r²SCAN+rVV10 gives one Cd atom on substrate-free monolayer 1H-WS2 with an isolated O_S point defect in the top S sublayer (relaxed adsorption configuration, approached from below) a Cd Bader charge of 0.08 e, a local magnetic moment on the Cd atom from Hirshfeld partitioning of 0.00 μB, a total magnetisation of 0.0 μB and a shortest Cd-S distance of 3.45 Å.